Calculated properties

r2SCAN ΔSCF on r2SCAN+rVV10 geometries predicts that a C atom (bonded to 3 H and C; C-C 1.53 Å; one of 2 alike) of intact adsorbed GaEt3 on adsorbate-free Si(100) with buckled Si-Si dimers in a p(2×2) arrangement (coverage 0.85 per nm²) (remark: not checked against measurements; at best metastable, as a reacted form is lower) has a C 1s core-level shift with respect to C bound to 3 H and one C in gas-phase triethylgallium of -1.38 eV, an initial-state part of the C 1s shift (relative to C bonded to 3 H and C in gaseous GaEt3) of 0.42 eV and a final-state (screening) part of the C 1s shift (relative to C bonded to 3 H and C in gaseous GaEt3) of -1.80 eV.

LAK on r2SCAN geometries gives an O atom (bonded to 2 In and 1 Ga; 2.77 Å from the defect) at interstitial H (charge -1; as a hydroxyl; nearest metals Zn at 2.3 Å, In at 2.5 Å, In at 2.8 Å, Zn at 2.8 Å and Ga at 3.1 Å) in amorphous In-Ga-Zn-O (In:Ga:Zn = 1:1:2) (remark: such values missed their lab check; a learned potential made the glass; it may ionize in a larger cell; metals trap two of the electrons, and in HSE06 such forms are almost never as stable as charge +1; includes a lasting rearrangement of the glass) a ¹⁷O quadrupole coupling C_Q (eQV_zz/h) of 3.95 MHz.

HSE06 ΔSCF on r2SCAN geometries predicts that a Hᵢ center in rock-salt MgO (charge +1, atom: O with 1 H at 0.98 Å and 6 Mg at 2.17 to 2.29 Å, 1.0 Å from the defect) (remark: such values missed their lab check; r2SCAN's shift here is over 25% off that measured for like bonds) has an O 1s core-level shift relative to the perfect crystal of 3.27 eV.

ωB97M-V//ωB97X-D3(BJ) gives gaseous Fe(dmbd)⁻ (sextet, anion of: (2,3-dimethylbutadiene)iron) (remark: the quartet is spin-contaminated, so the true gap may differ much; a ground state's spin is unsure; the ion may have a lower form) a quartet-state electronic energy with respect to the sextet state of -0.08 eV.

rev-vdW-DF2 predicts that the elementary step CHCCHCHCHCHO* + * → CHCCHCCHCHO* + H* on Ru(0001) (remark: not checked against measurements) has a reaction energy at infinite separation of the adsorbed species of -0.34 eV.

r2SCAN+rVV10 gives Mo(NMe2)4 adsorbed on bare Cu(111) (coverage 0.67 per nm², intact) (remark: this method missed its lab check) an adsorbate binding energy Eb (more negative = stronger binding) of -1.90 eV.

HSE06 gives an Y_{Hf} center in m-HfO₂ (charge 0, spin 1/2, about C1 symmetry, nucleus: O with 2 Hf at 2.14 to 2.16 Å and 1 Y at 2.37 Å, with the most spin) (remark: a lower, rearranged state exists) a ¹⁷O A-tensor eigenvalue of smallest magnitude of 74.4 MHz, a ¹⁷O HFC principal value Aii (second largest in magnitude) of 74.9 MHz, a largest-magnitude principal value of the ¹⁷O hyperfine tensor of -281 MHz and a core spin-polarisation contribution to A_iso(¹⁷O) of 100 MHz.

HSE06 on r2SCAN geometries predicts that a Zn atom (bonded to 4 O; 3.74 Å from the defect) at an O vacancy holding two H (charge +2; as one H on metal and a hydroxyl; the missing O was bonded to 2 In, 1 Ga and 1 Zn; nearest metals Ga at 1.9 Å, Zn at 2.1 Å, In at 2.3 Å, In at 2.5 Å and Zn at 3.3 Å) in a-InGaZnO₄ model prepared by cooling at 3 K/ps (remark: such values missed their lab check; a learned potential made the glass) has a ⁶⁷Zn quadrupole coupling constant (C_Q) of -11.9 MHz.

r2SCAN+rVV10 predicts that a ferroelectric Pca2_1 Hf₀.₅Zr₀.₅O₂(001) film sandwiched between W(110) electrodes under short-circuit conditions (8 cation planes thick, ordered alloy, bcc W strained to fit the film, abrupt single-domain model, polarization counted from cubic fluorite, with 1/6 O added for each outermost cation at its top interface, polarized toward the top interface, planes counted from the interface that the polarization points away from) (remark: not checked against measurements) has a plane-resolved DOS at E = EF in cation plane no. 1 of 0.099 per eV per cation, a plane-resolved DOS at E = EF in cation plane no. 2 of 0.0056 per eV per cation, a plane-resolved DOS at E = EF in cation plane no. 3 of 0.00028 per eV per cation, a plane-resolved DOS at E = EF in cation plane no. 4 of 2.3e-05 per eV per cation, a plane-resolved DOS at E = EF in cation plane no. 5 of 4.3e-05 per eV per cation and a plane-resolved DOS at E = EF in cation plane no. 6 of 0.00047 per eV per cation.

transition-state theory on r2SCAN+rVV10 predicts that the reaction MoCl5 → MoCl4* + Cl* at a full inhibitor layer of pivalic acid (bound by tBuCOOH → C5H9O2* + ½ H2; 3.9 per nm²), less one molecule per cell, on pristine TiN(100) (1.78 nm² cell, gas at 10 Pa) (remark: not checked against measurements; each molecule is taken to wait as the bound ion; the adsorbed precursor is ionized, so this holds only at about one per cell; with estimated vibrations) has an activation energy of the reaction from the adsorbed state, from the local Arrhenius slope at 400 °C of 0.31 eV, a log10 of the first-order pre-exponential factor for reaction of the adsorbed species in s⁻¹ at 400 °C of 10.8, a log10 of the surface reaction rate constant relative to the adsorbed state, k in s⁻¹, T = 400 °C of 8.4 and a log10 of the site-normalised forward rate (s⁻¹) at 400 °C, reverse step neglected of 4.1.

PBEsol + Boltzmann transport with a constant mean free path gives LaPdIn₂ in Cmcm (r2SCAN structure, axes a < c < b) (remark: not checked against measurements) a [ρ(B) − ρ(0)]/ρ(0) (orbital, B ⊥ J, mean of three axes, Bλ = 100 T nm) of 1.8 %, a [ρ(B) − ρ(0)]/ρ(0) (orbital, B ⊥ J, mean of three axes, Bλ = 1000 T nm) of 42 %, an orbital contribution to the longitudinal magnetoresistance at Bλ = 100 T nm, averaged over x, y and z of 0.88 % and an orbital contribution to the longitudinal magnetoresistance at Bλ = 1000 T nm, averaged over x, y and z of 20 %.

transition-state theory on rev-vdW-DF2//r2SCAN+rVV10 gives the reaction Hf(OtBu)4 → Hf(OtBu)3* + OtBu* (Hf(OtBu)4 = tetrakis(tert-butoxo)hafnium) at a full inhibitor layer of (dimethylamino)trimethylsilane (bound by SiMe3(NMe2) → SiC5H14N* + ½ H2; 2.0 per nm²) on clean W(110) surface (1.48 nm² cell, gas at 10 Pa) (remark: not checked against measurements; from a constrained structure, not a true saddle; the inhibitors move aside, over an unknown barrier; with estimated vibrations) a log10 of the surface reaction rate constant relative to the adsorbed state, k in s⁻¹, T = 250 °C of -27.6.

r2SCAN-D4//ωB97X-D3(BJ) predicts that the gas-phase ligand exchange Si(CH3)3(N(CH3)2) + SiH2Cl2 → SiCl(CH3)3 + SiH2ClN(CH3)2 (remark: not checked against measurements) has an enthalpy change from reactants to products at 298 K of -36.3 kJ mol⁻¹.

PBEsol predicts that wurtzite ZnO with Mg on 66.7% of the cation sites ((0001) film at 0% biaxial strain, one quasi-random Mg32Zn16O48 cell, single domain) (remark: the same calculation in r2SCAN+rVV10 missed its lab check) has a piezoelectric charge constant d33,f of a clamped film, perpendicular to the film plane of 10.29 pm/V.

r2SCAN gives a Zn atom (bonded to 3 O; to 4 O without the defect; 1.81 Å from the defect) at an O vacancy (charge 0; the missing O was bonded to 1 In and 3 Zn; nearest metals Zn at 1.8 Å, Zn at 1.8 Å, Zn at 1.8 Å, In at 2.2 Å and Zn at 3.1 Å) in amorphous indium zinc oxide with an atomic In:Zn ratio of 1:3 (remark: not checked against measurements; a learned potential made the glass; includes a lasting rearrangement of the glass; with the core hole its sign may differ) an initial-state Zn 1s core-level binding energy shift relative to the Zn average in the defect-free film of 0.86 eV and an initial-state Zn 1s core-level binding energy shift relative to the same atom in the defect-free structure of 0.77 eV.

ωB97M-V//PBE0-D3(BJ) gives the gas-phase reaction Sn(NEt2)4 → Sn(NHEt)(NEt2)3 + C2H4 (remark: not checked against measurements) a reaction enthalpy change, ΔH_rxn (298 K) of 75.7 kJ mol⁻¹, a reaction free energy at 298 K and 1 bar of 20 kJ mol⁻¹, a reaction free energy at 500 K and 1 bar of -17 kJ mol⁻¹ and a reaction free energy at 700 K and 1 bar of -53 kJ mol⁻¹.

rev-vdW-DF2 on r2SCAN+rVV10 geometries predicts that one Kr atom in amorphous SiO2 of low density (at one cell's bottleneck, in a ring of 9 Si and 9 O atoms, centred 2.58 Å from the nearest atom of the undisturbed glass, closest contact Kr to O 2.88 Å) (remark: not checked against measurements; the glass is a bond-switching model) has an energy barrier for permeation from the gas phase to the highest saddle point on the most favourable path through the glass of 0.26 eV and a percolation barrier for diffusion through the glass, measured from the deepest site of 0.51 eV.

harmonic transition-state theory on RPBE//rev-vdW-DF2 gives C₂H₂(ads) → 2 CH(ads) on Ir(111) with 16.5 preadsorbed Si atoms per nm² (1.03 nm² cell) (remark: the surface itself rearranges; the layer rearranges into a lower form than its reference; the layer has a lower arrangement that the search missed; the layer is metastable) a lg(k_rev/s⁻¹) at 300 °C, site-normalised, unit coverages of -11.8.

HSE06 on r2SCAN geometries gives an O atom (bonded to 4 Zn; 2.66 Å from the defect) at an O vacancy holding one H (charge -1; as H on metal; the missing O was bonded to 4 Zn; nearest metals Zn at 1.9 Å, Zn at 2.1 Å, Zn at 2.1 Å, Zn at 2.8 Å and Zn at 3.0 Å) in amorphous In-Ga-Zn oxide (In:Ga:Zn = 1:1:4) (remark: such values missed their lab check; a learned potential made the glass; it may ionize in a larger cell; metals trap two of the electrons, and in HSE06 such forms are almost never as stable as charge +1) a ¹⁷O quadrupole coupling C_Q (eQV_zz/h) of -3.69 MHz.

scalar-relativistic r2SCAN gives the magnesium–antimony neutral-atom pair in isolation (lowest electronic state found) an energy difference ΔE between the second-lowest and lowest electronic configurations found at a separation of 1.4 Å of 0.26 eV, an energy difference ΔE between the second-lowest and lowest electronic configurations found at a separation of 1.5 Å of 0.03 eV, an energy difference ΔE between the second-lowest and lowest electronic configurations found at a separation of 1.6 Å of 0.23 eV, an energy difference ΔE between the second-lowest and lowest electronic configurations found at a separation of 1.8 Å of 0.78 eV, an energy difference ΔE between the second-lowest and lowest electronic configurations found at a separation of 2.2 Å of 0.55 eV and an energy difference ΔE between the second-lowest and lowest electronic configurations found at a separation of 2.4 Å of 0.13 eV.

PBEsol predicts that the Σ7 (41-50) twin boundary in WC-type TaN (remark: not checked against measurements; a lower structure may exist) has a grain boundary formation energy of 2.301 J m⁻².

r2SCAN gives ZrO₂:Yb (Pca2₁, 18.8% cation-site substitution, 4.69% of O sites vacant for charge balance) (stress-free, one quasi-random Zr26Yb6O61 cell) (remark: not checked against measurements; the polar phase is strongly distorted) a cell length a of 5.248 Å, a b lattice parameter of 5.134 Å and a c lattice parameter of 5.151 Å.

r2SCAN + a Boltzmann size-effect model gives Ni₅Ga₃ in Cmmm ((001) top surface, current in that plane and perpendicular to [110], single crystal with fully diffuse surfaces, with the a axis shorter than b) (remark: not checked against measurements; its bulk resistivity comes from a calculation that missed its lab check) a resistivity of a 5 nm wide square wire at 295 K of 36.1 μΩ-cm, a resistivity of a 10 nm wide square wire at 295 K of 24.8 μΩ-cm and a resistivity of a 20 nm wide square wire at 295 K of 19.0 μΩ-cm.

r2SCAN+rVV10 gives a free-standing (001) slab of monoclinic (P21/c) HfO₂ with 6 cation layers (2×1 cell, bare, doped with 2 Al for Hf and 1 O vacancy per 53 Å² cell, dopants in the second cation layer) (remark: not checked against measurements; the k-mesh can miss a band edge) an ionisation energy at the face closer to the dopants of 6.78 eV, an energy from the valence band maximum to the vacuum level at the far face of 6.88 eV, an E_vac − E_CBM at the surface near the dopants of 3.12 eV, a surface electron affinity on the side of the slab furthest from the dopant atoms of 3.22 eV and a calculated E_gap (counting any surface states) of 3.66 eV.